Computed values

SnGe in Fmmm, +3.6% shear strain between [100] and [010] by CHGNet 0.3.0 (machine-learned potential) (remark: doubtful: it relaxed to a cell whose proportions differ from the given one's by over 8%) => elastic strain energy -2.225 meV atom⁻¹, shear stress component -0.012 GPa
silver yttrium germanide AgY2Ge2 in P4/mbm, biaxially strained by +1% in the (100) plane by DFT-PBE => elastic strain energy 1.729 meV atom⁻¹, average in-plane stress (σxx + σyy)/2 (tensile > 0) 1.378 GPa
Co3Ni2Si10 in C2/m, +2.4% biaxial strain in the (001) plane, other dimensions held by GFN1-xTB (tight binding) => elastic strain energy 13.64 meV atom⁻¹, average in-plane stress (σxx + σyy)/2 (tensile > 0) 5.965 GPa
magnesium cadmium zinc sulfide Mg2CdZnS4 in Pm, biaxially strained by +1.5% in the (010) plane by PET-OMAD-S (machine-learned potential) => elastic strain energy 3.180 meV atom⁻¹, average in-plane stress (σxx + σyy)/2 (tensile > 0) 1.503 GPa
Co2AlBi intermetallic in P2_1, +1% [010] uniaxial strain by DFT-PBE => elastic strain energy 0.568 meV atom⁻¹, uniaxial stress (tension positive) 1.233 GPa
hafnium tungsten molybdenum nitride HfW3Mo2N6 in P-3m1, biaxially strained by +1% in the (0001) plane by MACE-MPA-0 (machine-learned potential) => elastic strain energy 4.473 meV atom⁻¹, average in-plane stress (σxx + σyy)/2 (tensile > 0) 6.678 GPa
TaTiRu2Rh2Co2 in Pmmm, biaxially strained by -2.4% in the (001) plane by PET-OMAD-S (machine-learned potential) => elastic strain energy 19.67 meV atom⁻¹, average in-plane stress (σxx + σyy)/2 (tensile > 0) -9.649 GPa
lithium titanium tungsten oxide Li2TiWO6 in R3, -2.25% strain along the [0001] axis, no transverse cell relaxation by DFT-PBE => elastic strain energy 4.149 meV atom⁻¹, uniaxial stress (tension positive) -5.299 GPa
wurtzite InP in P63mc, +0.8% uniaxial strain along [1-100] by SevenNet-l3i5 (machine-learned potential) => elastic strain energy 0.489 meV atom⁻¹, uniaxial stress (tension positive) 0.741 GPa
Sn2SiGe3 in P3m1, biaxially strained by +1.5% in the (0001) plane by r²SCAN+rVV10 => elastic strain energy 5.322 meV atom⁻¹, average in-plane stress (σxx + σyy)/2 (tensile > 0) 2.173 GPa
lead tin fluoride in C222_1, biaxially strained by +1% in the (010) plane by DFT-PBEsol => elastic strain energy 0.793 meV atom⁻¹, average in-plane stress (σxx + σyy)/2 (tensile > 0) 0.865 GPa
Cu2NF in P-4m2, biaxially strained by -2.4% in the (001) plane by PET-MAD-S 1.6 (machine-learned potential) => elastic strain energy 5.987 meV atom⁻¹, average in-plane stress (σxx + σyy)/2 (tensile > 0) -3.559 GPa
iron digermanide in Fmmm, biaxially strained by -2% in the (110) plane by DFT-PBEsol (remark: doubtful) => elastic strain energy 12.49 meV atom⁻¹
Al2NP in P3m1, +2.4% (10-10) biaxial strain, out-of-plane dimension fixed by PET-MAD-S 1.6 (machine-learned potential) => elastic strain energy 15.85 meV atom⁻¹, average in-plane stress (σxx + σyy)/2 (tensile > 0) 6.695 GPa
Al4P3As in R3m, strained +1.5% in shear between [0001] and [11-20] by GFN1-xTB (tight binding) => elastic strain energy 0.460 meV atom⁻¹, shear stress component 0.460 GPa
Ge8SiC in Imm2, strained +3.38% in shear between [100] and [010] by r²SCAN+rVV10 => elastic strain energy 3.287 meV atom⁻¹, shear stress component 1.553 GPa